DFT results

gas-phase dissociative ionization e⁻ + SiPh(OMe)2 → Si(OMe)2⁺ + Ph + 2 e⁻ by ωB97M-V//ωB97X-D3(BJ) (remark: not checked against measurements) -> E$_{th}$ (thermochemical, 0 K) 10.59 eV
BCl$_{2}$(AsH$_{3}$)⁻ + Cl dissociation channel of electron attachment to an isolated BCl$_{3}$(AsH$_{3}$) molecule by B2GP-PLYP-D3(BJ)//ωB97X-D3(BJ) (remark: not checked against measurements) -> E$_{th}$ (thermochemical, 0 K) 3.49 eV
gas-phase ion-pair formation e⁻ + RuCpMe(CO) → RuCp(CO)⁺ + CH3⁻ + e⁻ by ωB97M-V//ωB97X-D3(BJ) (remark: not checked against measurements) -> E$_{th}$ (thermochemical, 0 K) 8.83 eV
dissociative electron attachment to gas-phase HfOF$_{2}$ yielding F⁻ and HfOF by r²SCAN-D4//ωB97X-D3(BJ) (remark: not checked against measurements) -> E$_{th}$ (thermochemical, 0 K) 3.02 eV
electron-induced loss of a singly charged hydrogen cation from gas-phase IrHF leaving neutral IrF and 2 free electrons by B2GP-PLYP-D3(BJ)//ωB97X-D3(BJ) (remark: not checked against measurements; includes a large, rough spin-orbit shift; a ground state's spin is unsure) -> E$_{th}$ (thermochemical, 0 K) 16.40 eV
gas-phase dissociative ionization e⁻ + IrCp(OH2) → Ir(OH2) + Cp⁺ + 2 e⁻ by PBE0-D3(BJ)//ωB97X-D3(BJ) (remark: not checked against measurements; includes a large, rough spin-orbit shift; a ground state's spin is unsure) -> E$_{th}$ (thermochemical, 0 K) 11.74 eV
gas-phase ion-pair formation e⁻ + VO(OMe)3 → VO(OMe)2⁻ + OCH3⁺ (rearranged) + e⁻ by r²SCAN-D4//ωB97X-D3(BJ) (remark: not checked against measurements) -> E$_{th}$ (thermochemical, 0 K) 10.35 eV
electron-impact cracking of PO$_{2}$F gas to PO$_{2}$⁺ + F + 2e⁻ by CCSD(T)//ωB97X-D3(BJ) (remark: not checked against measurements) -> E$_{th}$ (thermochemical, 0 K) 15.84 eV
gas-phase ion-pair formation e⁻ + n-C6H14 → nPr⁺ (rearranged) + nPr⁻ + e⁻, parent molecule: hexane by ωB97M-V//ωB97X-D3(BJ) (remark: not checked against measurements) -> E$_{th}$ (thermochemical, 0 K) 10.89 eV
gas-phase dissociative electron attachment e⁻ + AsCl2(SMe) → AsCl(SMe)⁻ + Cl by PBE0-D3(BJ)//ωB97X-D3(BJ) (remark: not checked against measurements) -> E$_{th}$ (thermochemical, 0 K) 1.44 eV
the gas-phase dissociative ionization e⁻ + PtOCl2 → PtOCl + Cl⁺ + 2 e⁻ by PBE0-D3(BJ)//ωB97X-D3(BJ) (remark: not checked against measurements; a ground state's spin is unsure) -> E$_{th}$ (thermochemical, 0 K) 15.19 eV
the gas-phase dissociative ionization e⁻ + Co(NH2)2 → Co(NH2) + NH2⁺ + 2 e⁻ by B2GP-PLYP-D3(BJ)//ωB97X-D3(BJ) (remark: not checked against measurements) -> E$_{th}$ (thermochemical, 0 K) 14.84 eV